DFT results

- MnFe<sub>2</sub>CoB<sub>2</sub> in Cm, (001) in-plane biaxial strain of +1.6%, no out-of-plane cell relaxation: GGA-PBE mean distance to the nearest neighbour 2.149 Å, shortest distance from B to its first shell of neighbours 2.109 Å, longest distance from B to its first shell of neighbours 2.179 Å
- Fe<sub>2</sub>Co<sub>3</sub>Au<sub>3</sub> in Pmmm: GGA-PBE lattice constant a 3.808 Å, lattice constant b 3.833 Å, lattice constant c 7.622 Å, density 13.12 g/cm³, mean distance to the nearest neighbour 2.625 Å, shortest distance from Fe to its first shell of neighbours 2.583 Å
- Ge<sub>3</sub>Si<sub>5</sub> in Cm: HSE06 calculated band gap 1.01 eV
- TaNbCN in P3m1, [0001] axis strained uniaxially by +1.5%: LDA (VWN) density of states within about 0.2 eV of the Fermi level 0.584 states/eV per atom, mean Fermi velocity 3.793 10⁵ m/s